Simulation summary

formula  symmetry  system  method  remark  result
In2O3 (cubic, Ia-3) with a substitutional Sb content of 4.8×10²⁰/cm³ (1.56% of In lattice sites)  -  neutral dopant in a periodic supercell, site coordinated by 6 O, undoped r2SCAN lattice parameters, without SOC  TASK on r2SCAN geometries  the same calculation in HSE06 missed its lab check  optical effective mass of electrons m*_opt 0.382 m0; unscreened plasma energy ħω_p 1.86 eV
HfSiO4  I41/amd  La on Hf's site next to P on Si's site, charge -1, spin 1/2, about C1 symmetry, nucleus: La with 8 O at 2.31 to 2.49 Å, part of the defect, 3.84 Å from the atom with the most spin  PBEsol on HSE06 geometries  this charge is never the stable one; the isotropic part lacks core polarization  ¹³⁹La Fermi contact hyperfine coupling 4.81 MHz; ¹³⁹La dipolar hyperfine term A_dip (A∥ = A_iso + 2A_dip) 0.57 MHz
non-crystalline In–Ga–Zn oxide with [In]:[Ga]:[Zn] = 2:1:3  -  O atom (bonded to 2 In and 1 Zn; 3.58 Å from the defect) at an O vacancy (charge 0; the missing O was bonded to 2 In and 1 Zn; nearest metals In at 1.7 Å, In at 2.2 Å, Zn at 2.4 Å, In at 3.0 Å and In at 3.1 Å)  LAK on r2SCAN geometries  such values missed their lab check; a learned potential made the glass  ¹⁷O C_Q 4.06 MHz
Si (silicon)  Fd-3m, no. 227  Ru on an interstitial site at the Shockley partial with a 90° angle between Burgers vector and dislocation line, Burgers vector 1/6⟨112⟩, line along ⟨110⟩, glide plane (111), core structure: glide set, with the double-period reconstruction, one defect per 15.4 Å of line  HSE06 on r2SCAN geometries  not checked against measurements  most stable charge state at the dislocation core with the Fermi level at mid-gap 0.00 e; lowest-formation-energy charge state in the bulk crystal, EF at midgap 0.00 e; charge transition level ε(+1/0) at the dislocation core, relative to the bulk VBM 0.25 eV; charge transition level ε(0/-1) at the dislocation core, relative to the bulk VBM 0.84 eV; bulk defect level (+1/0) above Ev 0.12 eV; bulk defect level (0/-1) above Ev 1.14 eV